Calculations on SnGeSi₁₄ (space group P4̄2m, #111) (+4.5% [001] uniaxial strain, lateral dimensions fixed) with DFT (PBEsol) yield a strain-induced change in total energy of 18.54 meV atom⁻¹ and a σ_uniaxial (tensile > 0) of 6.235 GPa. With PET-OMat-S (machine-learned potential), we obtain for InScY₆N₈ (space group C2/m, #12) (under biaxial strain of +1% in the (001) plane) a strain-induced change in total energy of 2.949 meV atom⁻¹ and an average in-plane stress (σxx + σyy)/2 (tensile > 0) of 3.299 GPa. With PET-OMat-S (machine-learned potential), we obtain for HfN (space group P6₃/mmc, #194) (under biaxial strain of +0.5% in the (0001) plane) a strain-induced change in total energy of 0.988 meV atom⁻¹ and an average in-plane stress (σxx + σyy)/2 (tensile > 0) of 2.687 GPa. Calculations on In₄PAsSb₂ (space group P3m1, #156) (under biaxial strain of -0.75% in the (0001) plane) with DFT (PBEsol) yield a strain-induced change in total energy of 1.504 meV atom⁻¹ and an average in-plane stress (σxx + σyy)/2 (tensile > 0) of -0.804 GPa. With revPBE+D3(BJ), we obtain for Sb8Te9 (space group R-3m) (+1% uniaxial strain along [11-20]) a strain-induced change in total energy of 0.463 meV atom⁻¹ and a σ_uniaxial (tensile > 0) of 0.482 GPa. Calculations on VTaO₅ (space group C2/m, #12) (under biaxial strain of +2% in the (001) plane) with PET-OMat-S (machine-learned potential) yield a strain-induced change in total energy of 6.953 meV atom⁻¹ and an average in-plane stress (σxx + σyy)/2 (tensile > 0) of 3.406 GPa. Calculations on rutile-type SiO₂ (-1.2% strain applied along the [110] axis) with non-SCC DFTB (tight binding) yield a strain-induced change in total energy of 2.222 meV atom⁻¹ and a σ_uniaxial (tensile > 0) of -8.055 GPa. With PET-OMat-S (machine-learned potential), we obtain for NiPt₃Ge₂Si₂ (space group Pm, #6) (+1.2% strain applied along the [001] axis) a strain-induced change in total energy of 0.856 meV atom⁻¹ and a σ_uniaxial (tensile > 0) of 1.416 GPa. Calculations on tetragonal rutile SnO₂ (under biaxial strain of +1.6% in the (001) plane) with MACE-MPA-0 (machine-learned potential) yield a strain-induced change in total energy of 5.102 meV atom⁻¹ and an average in-plane stress (σxx + σyy)/2 (tensile > 0) of 3.990 GPa. With DFT (PBEsol), we obtain for InSc₃N₄ (space group P4/mmm, #123) (-2% strain applied along the [100] axis) a strain-induced change in total energy of 5.627 meV atom⁻¹ and a σ_uniaxial (tensile > 0) of -7.706 GPa. Calculations on an ultrathin sheet of CuTe (+1.5% in-plane biaxial strain) with PET-OMat-S (machine-learned potential) yield a strain-induced change in total energy of 4.246 meV atom⁻¹ and an avg. in-plane σ2D (tension > 0) of 1.303 N/m. Calculations on MnZnS2 (space group Cm) (+1.5% biaxial strain in the (010) plane, other dimensions held) with PET-OMat-S (machine-learned potential) yield a strain-induced change in total energy of 4.194 meV atom⁻¹ and an average in-plane stress (σxx + σyy)/2 (tensile > 0) of 2.054 GPa. Calculations on GdNaSSe (space group R3m, #160) (under biaxial strain of +3% in the (0001) plane, other dimensions fixed) with MACE-MPA-0 (machine-learned potential) yield a strain-induced change in total energy of 14.34 meV atom⁻¹ and an average in-plane stress (σxx + σyy)/2 (tensile > 0) of 2.881 GPa. Calculations on Cd₂SeTe (space group P3m1, #156) (-3% [11̄00] uniaxial strain, lateral dimensions fixed) with PET-OMAD-S (machine-learned potential) yield a strain-induced change in total energy of 5.601 meV atom⁻¹ and a σ_uniaxial (tensile > 0) of -1.948 GPa. With PBE+D3(BJ), we obtain for W₃NbS₃Se₅ (space group Cm, #8) (-1.5% [001] uniaxial strain, lateral dimensions fixed) a strain-induced change in total energy of 2.804 meV atom⁻¹ and a σ_uniaxial (tensile > 0) of -3.144 GPa. Calculations on ScAlN2 (space group C2/m) (-3% uniaxial strain along [001]) with PET-OMat-S (machine-learned potential) yield a strain-induced change in total energy of 10.54 meV atom⁻¹ and a σ_uniaxial (tensile > 0) of -11.35 GPa. With MACE-MPA-0 (machine-learned potential), we obtain for NiFeB (space group Amm2, #38) (+1% strain applied along the [001] axis) a strain-induced change in total energy of 0.958 meV atom⁻¹ and a σ_uniaxial (tensile > 0) of 3.402 GPa. With DFT (PBEsol), we obtain for SrBaF₄ (space group P4/nmm, #129) (under biaxial strain of +1% in the (001) plane) a strain-induced change in total energy of 0.878 meV atom⁻¹ and an average in-plane stress (σxx + σyy)/2 (tensile > 0) of 1.114 GPa. Calculations on NiSi2 (space group Fm-3m) (-2.4% uniaxial strain along [001], other dimensions held) with GFN1-xTB (tight binding) yield a strain-induced change in total energy of 2.674 meV atom⁻¹ and a σ_uniaxial (tensile > 0) of -2.709 GPa. With DFT (LDA), we obtain for SnSiO₄ (space group C2, #5) (-0.8% strain applied along the [010] axis) a strain-induced change in total energy of 0.060 meV atom⁻¹ and a σ_uniaxial (tensile > 0) of -0.177 GPa. With CHGNet 0.3.0 (machine-learned potential), we obtain for L21 AlFeCo₂ (+0.5% strain applied along the [001] axis) a strain-induced change in total energy of 0.046 meV atom⁻¹ and a σ_uniaxial (tensile > 0) of 0.237 GPa. With PBE+D3(BJ), we obtain for Ca₂H₂ClBr (space group P4mm, #99) (under biaxial strain of -1% in the (001) plane) a strain-induced change in total energy of 0.766 meV atom⁻¹ and an average in-plane stress (σxx + σyy)/2 (tensile > 0) of -0.678 GPa. With DFT (LDA), we obtain for InGaAs2 (space group Cm) (+1.6% uniaxial strain along [010], other dimensions held) a strain-induced change in total energy of 2.205 meV atom⁻¹ and a σ_uniaxial (tensile > 0) of 1.746 GPa. With PET-OMat-S (machine-learned potential), we obtain for β-MnO₂ (under biaxial strain of -1.5% in the (001) plane) a strain-induced change in total energy of 4.754 meV atom⁻¹ and an average in-plane stress (σxx + σyy)/2 (tensile > 0) of -5.344 GPa. Calculations on wurtzite GaSb (space group P6₃mc, #186) (under biaxial strain of -0.5% in the (0001) plane) with DFT (r2SCAN) yield a strain-induced change in total energy of 0.754 meV atom⁻¹ and an average in-plane stress (σxx + σyy)/2 (tensile > 0) of -0.678 GPa. With MACE-MPA-0+D3(BJ) (machine-learned potential), we obtain for W₄S₅Se₃ (space group P3m1, #156) (under biaxial strain of -3% in the (0001) plane) a strain-induced change in total energy of 29.26 meV atom⁻¹ and an average in-plane stress (σxx + σyy)/2 (tensile > 0) of -9.051 GPa. With MACE-MPA-0 (machine-learned potential), we obtain for Ni₉Fe₂Mn (space group P4/mmm, #123) (under biaxial strain of +1.5% in the (001) plane) a strain-induced change in total energy of 4.099 meV atom⁻¹ and an average in-plane stress (σxx + σyy)/2 (tensile > 0) of 3.728 GPa. Calculations on Sn₂NiPd (space group Pmc2₁, #26) (+1.5% strain applied along the [010] axis) with DFT (PBEsol) (remark: doubtful) yield a strain-induced change in total energy of 0.561 meV atom⁻¹. Calculations on a sheet of InS (+0.8% biaxial strain in its plane) with PBE+D3 yield a strain-induced change in total energy of 1.051 meV atom⁻¹ and an avg. in-plane σ2D (tension > 0) of 0.566 N/m. Calculations on Nb₂CN (space group R3̄m, #166) (under biaxial strain of +0.5% in the (101̄0) plane) with SevenNet-0 (machine-learned potential) yield a strain-induced change in total energy of 0.674 meV atom⁻¹ and an average in-plane stress (σxx + σyy)/2 (tensile > 0) of 1.914 GPa. With PET-OMAD-S (machine-learned potential), we obtain for Ti₆ZrN₇ (space group R3̄m, #166) (+1.5% strain applied along the [11̄00] axis) a strain-induced change in total energy of 2.414 meV atom⁻¹ and a σ_uniaxial (tensile > 0) of 5.199 GPa. Calculations on HfMoN2 (space group P-6) (+3% uniaxial strain along [0001]) with MACE-MPA-0 (machine-learned potential) yield a strain-induced change in total energy of 7.503 meV atom⁻¹ and a σ_uniaxial (tensile > 0) of 6.769 GPa.